Simulation summary

rock-salt NbC (Fm-3m, #225), single-crystalline, specularity parameter p = 0, average over crystal orientations by r2SCAN + a Boltzmann size-effect model (remark: not checked against measurements; its bulk resistivity comes from a calculation that missed its lab check) -> 295 K resistivity of a square nanowire, 5 nm × 5 nm cross-section 38.3 μΩ·cm, 295 K resistivity of a square nanowire, 10 nm × 10 nm cross-section 31.0 μΩ·cm, 295 K resistivity of a square nanowire, 20 nm × 20 nm cross-section 27.6 μΩ·cm, 295 K resistivity of a square nanowire, 50 nm × 50 nm cross-section 25.7 μΩ·cm
pristine surface of amorphous InGaZnO<sub>4</sub>, C atom (bonded to 3 H and Al; one of 2 alike) of intact adsorbed AlMe2Cl, surface concentration Γ = 0.86 nm⁻² by HSE06 ΔSCF on r2SCAN+rVV10 geometries (remark: its lab check passed, but had no case like this; one small patch, and a learned potential made the glass; at best metastable, as a reacted form is lower) -> C 1s core ionization energy (relative to the vacuum level of the surface with no adsorbate, calibrated using one experimental peak) 289.08 eV
gas-phase reaction TaF2(OH)3 → TaF2(OH)2 + OH by ωB97M(2)//PBE0-D3(BJ) (remark: not checked against measurements) -> bond-breaking enthalpy at 298 K 484.5 kJ/mol
reaction Ru(C<sub>2</sub>H<sub>5</sub>)* + O* → Ru(CH<sub>3</sub>CH)* + OH* on the Ru(10-11) surface by RPBE//rev-vdW-DF2 (remark: the barrier may be too low, as DFT didn't follow the whole path) -> activation energy relative to the separately adsorbed reactants 1.68 eV